Simulation summary

Q: What does GGA-PBEsol give for Pca2₁ Hf0.25Zr0.75O2 with 3.12% Mg on cation sites, compensated by vacancies on 1.56% of O sites (cell and ions relaxed to zero stress, single Zr24Hf7MgO63 SQS cell)?
A: The mean static dielectric constant at fixed strain is 25.3, the ε_aa(0) at fixed strain, a being the long axis is 21.7, the static dielectric tensor component ε_22 at constant strain is 27.2 and the static dielectric constant parallel to the polarization axis c at constant strain is 27.0.

Q: What does r²SCAN give for the polar Pca2₁ phase of Hf0.5Zr0.5O2 with 3.12 cat.% Ca and 3.12 cat.% W (cell and ions relaxed to zero stress, single Hf15Zr15CaWO64 SQS cell)?
A: The mean static dielectric constant at fixed strain is 24.6, the ε_aa(0) at fixed strain, a being the long axis is 21.2, the static dielectric tensor component ε_22 at constant strain is 26.7 and the static dielectric constant parallel to the polarization axis c at constant strain is 26.1.